Formula & Symmetry & System & Method & Remark & Result \\
\hline
rocksalt ZnTe & - & - & DFT-PBE & - & electronic DOS in a window of about ±0.2 eV centered on the Fermi energy 0.510 states/eV per atom; Fermi velocity averaged over the Fermi surface 6.257 10⁵ m/s \\
Sr2HfMnO6 & P4/mmm & - & DFT-r2SCAN & not the ground state; doubtful & electronic DOS in a window of about ±0.2 eV centered on the Fermi energy 0.086 states/eV per atom; electron spin polarization in an energy window around E_F -14.03 % \\
AlMoCo2 & Cmmm & - & DFT (LDA) & - & electronic DOS in a window of about ±0.2 eV centered on the Fermi energy 0.807 states/eV per atom; Fermi velocity averaged over the Fermi surface 2.760 10⁵ m/s \\
PtNi3GeSi3 & Pm & +1.5% biaxial strain in the (001) plane, other dimensions held & DFT-PBE & - & electronic DOS in a window of about ±0.2 eV centered on the Fermi energy 0.305 states/eV per atom; elastic strain energy 6.886 meV per atom; ⟨σ_∥⟩ (tension positive) 5.149 GPa \\